DFT results

We ran r2SCAN on a (010)-oriented film of NbAgRb2S4 (thickness ~14 Å, Se replacing the outermost S atoms) and found that its theoretical lowest direct band-gap energy E_dir is 1.694 eV. We ran OFR2 on the point defect Ga_Zr in rock salt ZrC (space group #225) (1 out of 16) (remark: doubtful: it includes the strain energy of another functional's geometry) and found that its energy of substitution is 5.8 eV. When orthorhombic In4N2PSb (space group #38) is calculated with HSE06, the density of states within about 0.4 eV of the Fermi energy is 0.126 states/eV per atom. When tetragonal SnTi2(001) surface (space group #139) (thickness t = 9.0 Å) is calculated with vdW-DF2, the theoretical energy band gap is 0.0 eV.